aminated monoclinic HfO₂(001) slab with 3.8 NH₂ and 3.8 OH per nm², both in bridge sites, F atom (in F5W; bonded to W; accepting an H bond from N, accepting an H bond from O; one of 4 alike) of reacted WF6 (split into F5H2NW (with NH2 from the slab, on Hf and O) and F (on Hf)), adsorbed at an areal density of 0.95/nm² / HSE06 ΔSCF on r2SCAN+rVV10 geometries (remark: not checked against measurements; the surface is metastable, as it has a lower form; other products may be lower) / F 1s BE shift (reference: F attached to W in WF₆ vapor): -3.69 eV